{"formula": "ordered In0.5Ga0.5AlO3", "sg": "Cm, monoclinic", "xc": "r2SCAN+D3(BJ)", "hole conductivity effective mass (directional harmonic mean) [m_e]": 1.102}